Calculated properties

formula; symmetry; theory; E_f [eV atom⁻¹]
Ce2Co3Al; R-3m; r2SCAN meta-GGA; -0.18
Na10Ni7Al12O36; C2/m; HSE06 hybrid DFT; -2.15
YCu3O6; P21/c; r2SCAN meta-GGA; -1.48
GaNbSbO5; P21/c; r2SCAN+rVV10; -2.21
NaRuO3; R-3c; r2SCAN meta-GGA; -1.37
CuGaO; P-3; r2SCAN meta-GGA; -1.13
Mg5VO6; C2/m; r2SCAN meta-GGA; -2.83
TiCoGe; Pnma; r2SCAN meta-GGA; -0.57
HfFeCu2; P-4m2; r2SCAN meta-GGA; -0.16
In2GeSe2; R3m; r2SCAN+rVV10; -0.52
BaMn3S4; Pnma; r2SCAN meta-GGA; -1.34
AgGeF3; P21/c; r2SCAN meta-GGA; -1.93